crystal	system	method	remark	result
amorphous SiO2 with 4.1 OH/nm²	reaction (O)2HfCl2* + H2O → (O)2HfCl(OH)* + HCl (co-reactant's ligand exchange; following O-H* + HfCl4 → O-HfCl3* + HCl and then O-H* + O-HfCl3* → (O)2HfCl2* + HCl; the grafted Hf is bonded to two O and one OH of the surface), periodic surface cell, 1.45 nm²	HSE06-D3(BJ)//r2SCAN+rVV10	not checked against measurements; one patch of a glass that a learned potential made	adsorption energy before reaction (negative if bound) -1.08 eV; reaction energy (from the separated reactants to the separated products) 0.39 eV; reaction energy (from the separated reactants to the separated products, at the best site found) 0.32 eV; reaction energy (from the separated reactants to the adsorbed products, before desorption) -0.12 eV; desorption energy of the gaseous product 0.51 eV
otherwise H-covered Si(001)-(2×1) with SB steps (rebonded)	reaction SiH2I2(g) → SiH2I* + I* (dissociative adsorption) at two neighbouring rebonded atoms at a step's foot (bare Si and bare Si), periodic surface cell, 4.73 nm²	RPBE//r2SCAN+rVV10	not checked against measurements	adsorption energy before reaction (negative if bound) -0.05 eV; reaction energy (from the separated reactants to the product) -1.89 eV
otherwise H-covered Si(001)-2×1	reaction AsH2C(CH3)3(g) → AsHC(CH3)3* + H* (dissociative adsorption) at the two atoms of one dimer (bare Ge and bare Ge), 2.36 nm² cell	r2SCAN+rVV10	not checked against measurements	adsorption energy before reaction (negative if bound) -1.24 eV; reaction energy (from the separated reactants to the product) -2.15 eV
β-Si3N4(0001) surface with 6.0 NH2 and 6.0 NH groups per nm²	etch step (*N)2(*NH)Si(NH2) + H2O(g) → (*N)2(*NH)Si(OH) + NH3(g) (H2O replacing NH2), 1.50 nm^2 surface supercell	r2SCAN+rVV10	not checked against measurements	adsorption energy before reaction (negative if bound) -0.45 eV; reaction energy (from the separated reactants to the separated products) -0.74 eV; reaction energy (from the separated reactants to the adsorbed products, before desorption) -1.01 eV; desorption energy of the gaseous product 0.27 eV
clean p(2×2)-reconstructed Ge(100) surface with buckled dimers	etch step CCl4(g) → CCl3 (on 1 Ge) + Cl (on 1 Ge) (CCl4 breaking its C-Cl bond), 1.28 nm^2 surface supercell	RPBE//r2SCAN+rVV10	not checked against measurements	adsorption energy before reaction (negative if bound) 0.31 eV; reaction energy (from the separated reactants to the product) -1.70 eV
hydroxylated α-Al2O3(0001), with 5.1 terminal OH and 5.1 bridging OH per nm²	reaction O-H* + SiMe3(NMe2) → O-SiMe3* + HNMe2 (first ligand exchange), 1.37 nm² cell	HSE06-D3(BJ)//r2SCAN+rVV10	not checked against measurements	adsorption energy before reaction (negative if bound) -0.75 eV; reaction energy (from the separated reactants to the separated products) -1.06 eV; reaction energy (from the separated reactants to the adsorbed products, before desorption) -1.42 eV; desorption energy of the gaseous product 0.36 eV
stepped 4H-SiC(0001) surface with bilayer steps, H-terminated except at the reaction site	reaction SiH2Cl2(g) → SiHCl2* + H* (dissociative adsorption) at two neighbouring atoms of a step's edge (bare C and bare C), periodic surface cell, 2.62 nm²	rev-vdW-DF2//r2SCAN+rVV10	not checked against measurements	adsorption energy before reaction (negative if bound) -0.30 eV; reaction energy (from the separated reactants to the product) -3.70 eV